First-principles data

* beta-gallium oxyhydroxide: G0W0@r2SCAN bandgap calculated with G0W0 6.13 eV [experiment: GaO(OH) (α, Pnma): optical gap = 5.27 eV (direct allowed transition, sol-gel dip-coated film on quartz, UV-VIS absorption)]
* Dy3GaO6 (Cmc21): G0W0@r2SCAN (remark: 4f levels left out) bandgap calculated with G0W0 5.97 eV
* NaPrF4 (P1): G0W0@r2SCAN (remark: 4f levels left out) bandgap calculated with G0W0 11.72 eV
* cotunnite (lead chloride): G0W0@r2SCAN bandgap calculated with G0W0 5.65 eV [experiment: band gap = 4.86 eV (orthorhombic, 5 K, from n=1 and n=2 excitons, assumed hydrogenic, exciton series)]
* Be2SnSiP4 (I-4): G0W0@r2SCAN bandgap calculated with G0W0 1.87 eV
* BiInO3 (Pna21): G0W0@r2SCAN bandgap calculated with G0W0 4.39 eV
* Ge3SeS2 (P3m1): G0W0@r2SCAN bandgap calculated with G0W0 0.73 eV
* CsK2PdF5 (P4/mbm): G0W0@r2SCAN bandgap calculated with G0W0 6.43 eV